Calculated properties

ordered Mg₀.₅Cd₀.₅Te (P-4m2), -2.4% [001] uniaxial strain, lateral dimensions fixed / PBE (remark: without LO-TO splitting) / highest zone-center phonon: 251 cm-1
Ge1 O4 Zr1 (Cmmm), uniaxial [100] strain of +1% / PBEsol / longest distance from O to its first shell of neighbours: 2.116 Å / mean transverse strain: -0.205 %
KLiCu2Te2 (P-3m1) / WC / theoretical band gap: 1.02 eV
Cu5 Ni1 (C2/m) / PBEsol / formation energy: 0.00 eV/atom
Al4 Cu1 Pt1 (Cmmm) / PBE / density of states within about 0.2 eV of the Fermi level: 0.330 states/eV per atom
C3 Nb1 Ta1 Ti1 (P-3m1), ordering with P-3m1 symmetry, 33% of pairs unlike / PBEsol / formation energy: -0.77 eV/atom
dhcp Al / revPBE / density of states within about 0.2 eV of the Fermi level: 0.404 states/eV per atom / mean Fermi velocity: 13.03 10⁵ m/s
Cd2 Mg1 S4 Zn1 (P3m1), ordering with P3m1 symmetry, 10% of pairs unlike / WC (remark: doubtful: it includes the strain energy of another functional's geometry) / formation energy: -0.88 eV/atom
ordered Hf₀.₇₅Ti₀.₂₅S₂ (P2/m) / HSE06 / theoretical smallest direct gap: 1.128 eV
ordered In₀.₅Al₀.₅P (P3m1) / PBEsol / hole mass (harmonic mean over directions): 0.257 m_e
Hf3 N8 Si3 (Imm2) / r2SCAN (remark: doubtful) / hole mass (harmonic mean over directions): 2.013 m_e
half-Heusler TaFeSb / MACE-MPA-0 (machine-learned potential) / longitudinal speed of sound in a polycrystal: 5.237 km/s / transverse speed of sound in a polycrystal: 2.426 km/s / elastic Debye temperature: 315.3 K